Simulation summary

| Crystal | Symmetry | Case | Theory | Remark | Result |
|---|---|---|---|---|---|
| IrAl | Pm-3m, #221 | Ir_Al center | PBEsol + dilute-defect thermodynamics | not checked against measurements; defects are too plentiful for the dilute model | effective formation energy at low temperature (stoichiometric crystal) 2.60 eV |
| the gas-phase dissociative ionization e⁻ + MoCl4(OMe) → MoCl3(OMe) + Cl⁺ + 2 e⁻ | - | - | B2GP-PLYP-D3(BJ)//ωB97X-D3(BJ) | not checked against measurements | thermochemical threshold energy at 0 K 15.42 eV |
| amorphous In2O3 | - | In atom (bonded to 6 O; 3.51 Å from the defect) at interstitial H (charge +1; as a hydroxyl; nearest metals In at 2.6 Å, In at 2.6 Å, In at 2.9 Å, In at 3.0 Å and In at 3.2 Å) | DFT-r2SCAN | not checked against measurements; a learned potential made the glass; without the cell's charged background, about 0.2 eV higher per unit of positive charge; with the core hole its sign may differ | initial-state In 1s binding-energy shift (relative to its element's mean in the defect-free film) -0.22 eV; initial-state In 1s binding-energy shift (relative to the same atom without the defect) -0.07 eV |
| cleavage of the CH2FCF2–CHF2 bond in gas-phase CHF2CF2CH2F | - | parent molecule: 1,1,2,2,3-pentafluoropropane | CCSD(T)//ωB97X-D3(BJ) | not checked against measurements | bond dissociation energy at 0 K 4.01 eV |